Simulation summary

BH3/Rh(100) adsorption system
functional: r2SCAN+rVV10//rev-vdW-DF2
remark: the same calculation in rev-vdW-DF2 missed its lab check
energy of adsorption (negative = exothermic): -3.27 eV

rutile TiO2, Tc replacing Ti, charge 0, spin 3/2, about D2h symmetry
functional: DD-PBE0 on HSE06 geometries
sum of O atomic spin populations: 0.55 electrons
sum of Tc atomic spin populations: 2.25 electrons
sum of Ti atomic spin populations: 0.20 electrons

H migration along a Σ3 [1-10](112) symmetric tilt boundary of bcc-W
functional: PBEsol
remark: the same calculation in r2SCAN missed its lab check
energy of substitutional H relative to the lowest-energy H configuration there: 2.45 eV
energy difference between interstitial H and the most stable state of H there: 0.00 eV

heavily rhenium-doped β-Ga2O3 (C2/m) with dopants occupying 8.33% of the gallium sites (3.2×10²¹ atoms/cm³), neutral impurity under periodic boundary conditions, site surrounded by 6 O, cell held at the undoped r2SCAN lattice, without spin-orbit coupling
functional: HSE06 on r2SCAN geometries
remark: not checked against measurements
calculated E − E_VBM of the second-lowest majority-spin impurity band in the gap, band average: 3.29 eV
calculated bottom of the second majority-spin impurity band from the bottom of the gap, above the valence-band edge: 3.12 eV
calculated second-lowest majority-spin in-gap impurity band, top above E_VBM: 3.40 eV
electron occupancy of the next-to-lowest majority-spin impurity band in the gap: 100 %
share on Re of the second-lowest majority-spin impurity band in the gap: 82 %
2nd-lowest majority-spin in-gap IB weight on Re's neighbors: 9 %

diamond cubic Si, substitutional Bi dopant, charge 0, spin 1/2, about Td symmetry, nucleus: Si with 4 Si at 2.36 Å, 5.91 Å from the atom with the most spin, mean of 24 alike
functional: PBEsol on HSE06 geometries
remark: the cell is far too small for this state
site spin magnetisation (Voronoi-cell integration): 0.004 electrons

interfacial Ge at coincident Mo(110)/3C-SiC(111) (Si-terminated), 0.84 nm² of interface per solute atom, surface cell ratio 6:5, relative rotation 19.5°, residual SiC strain 2.3% / 0.2%
functional: r2SCAN
remark: this method missed its lab check; an idealized interface, with no sites tried inside the SiC; includes a transfer of charge that parted faces wouldn't have
change in ideal work of separation per segregant atom, Rice-Wang thermodynamic model, segregant on the SiC fracture surface (negative if embrittling): -0.78 eV
segregation-induced change in W_sep per unit area (solute staying on the SiC fracture surface): -0.15 J m-2

Si–H-terminated 4H-SiC(0001) (one H on each outermost Si), recoil ejection of SiH from the surface, kick 50° from the outward normal at a random open azimuth to the group SiH as a whole, which has 3 Si-C bonds to the surface and whose Si lies 1.49 Å below the highest atom, 0.98 nm² cell at 0 K, one trajectory after a recoil of 14.91 eV
functional: r2SCAN molecular dynamics
maximum attractive force on the departing SiH: 3.96 eV/Å
distance risen by the SiH when the restoring force peaks: 0.950 Å
polar ejection angle θ of SiH at the moment of escape: 73 deg
lateral center-of-mass kinetic energy of SiH upon detachment from the surface: 0.94 eV
internal kinetic energy of SiH at the moment of escape: 0.05 eV
lattice kinetic energy as the departing SiH clears the slab: 2.30 eV

Si3N4 (amorphous, with F and NH, rearranged), one impact of a neutral 15 eV Ar atom, θi = 0°, aim point 0.1 Å off the centre of the largest gap between the top atoms, impact parameters 0.24 Å to H (1.7 Å below the top) and 0.37 Å to N (2.5 Å below the top), T = 0 K
functional: r2SCAN molecular dynamics
remark: the total energy wasn't well conserved; one trajectory, not a mean; a learned potential made the glass
end-of-run kinetic energy of the non-escaping atoms at t = 314 fs: 2.98 eV
ΔE_pot(t_end = 314 fs): 3.27 eV
energy extracted by the damping forces emulating the rest of the solid over the whole 314 fs run: 7.76 eV

wurtzite GaN, Cd replacing Ga complexed with Ge replacing Ga, charge +1, spin 1/2, about C1 symmetry, nucleus: Cd with 4 N at 2.13 to 2.27 Å, part of the defect, 2.27 Å from the atom with the most spin
functional: PBEsol on HSE06 geometries
remark: the isotropic part lacks core polarization
¹¹¹Cd isotropic hyperfine coupling constant: 132 MHz
b(¹¹¹Cd) [A∥ = a + 2b]: -27.7 MHz

monoclinic HfO2 (P2_1/c), Nb replacing Hf complexed with the O self-interstitial, global-minimum configuration found for each charge state
functional: HSE06
remark: the supercell may bias an open shell's anisotropy; not checked against measurements
strain derivative of the defect formation energy, dE_f/dε, for biaxial tension in the (001) plane, q = -2, EF at the VBM: 22 meV/%
strain derivative of the defect formation energy under uniaxial tension along [100], charge state -2, Fermi level at the VBM: 10 meV/%

erbium-doped HfO2 in the polar Pca2_1 phase, Er on 6.25% of cation sites with compensating V_O on 1.56% of O sites, lattice-matched to the polar phase's (001) plane under -2% biaxial strain, own minimum-energy orientation, cation disorder from a single Hf30Er2O63 SQS
functional: r2SCAN
remark: not checked against measurements
relative energy with respect to the ferroelectric Pca2_1 film: -23.8 meV per formula unit

an O vacancy near the interface of HfO2/SiO2 on Si(110), 1.2 Å into the amorphous SiO2 from interface 1, the upper (110) face of Si against SiO2, at a site bonded to 2 Si, Fermi level at the VBM of Si, against O2 molecules
functional: HSE06
remark: one site in one model; a charge may be bound only by the small cell; not checked against measurements
formation energy, charge state -2: 8.45 eV

diffusive transport of carbon along the Σ3[1-10](111) symmetric tilt GB in iridium (fcc)
functional: PBEsol
remark: the same calculation in r2SCAN missed its lab check
energy of the segregated solute minus that at its most stable site in bulk Ir: 0.01 eV

hydrogenated amorphous silicon carbide (SiC:H) with 42% H (modelled as Si40C44H60), reaction Si-C + HCl → Si-Cl + H-C of one molecule with one Si-C bond, at one 1.95 Å bond picked as typical, with the attacked Si bonded to 1 H and 3 C, and the leaving C to 4 Si at angles of 108°, 109° and 110° to the bond
functional: r2SCAN+rVV10
remark: the glass is a bond-switching model; the highest of 2 saddles; a higher saddle may lie on the way
zero-point correction to ETS, with the free gas and the empty glass as reference: -0.02 eV

decomposition of adsorbed Ru(acac)3 to adsorbed Ru(acac)2 and adsorbed acetylacetonate on the ruthenium (0001) surface precovered with 5.0 oxygen atoms per square nanometer, 1.59 nm² cell, acac: acetylacetonate
functional: optB88-vdW//rev-vdW-DF2
remark: the same calculation in rev-vdW-DF2 missed its lab check on clean surfaces' barriers; the barrier may be far too high, as the path may not begin at the reactant's lowest pose; DFT didn't follow the whole path; the clean surface's value is doubtful
ΔΔE_TS (covered − clean, each vs. gas phase): 1.30 eV

adsorbate-free RuO2(110), ordered monolayer of the alcohol C12H26O (R-OH → RO* + H*, R = dodecyl, H* on a surface anion), Γ = 2.55 molecules nm⁻², 1/cell
functional: r2SCAN+rVV10 on rev-vdW-DF2 geometries
remark: not checked against measurements; r2SCAN+rVV10's magnetism here may be an artefact; without spin, though the layer may be magnetic
average reaction energy per adsorbate (uncoated surface and gas as reference, negative = favourable): -2.94 eV